Computed values

Crystal; Functional; Mean distance between the niobium site and the 5 closest atoms [Å]
monoclinic Nb6C5; PBEsol; 2.200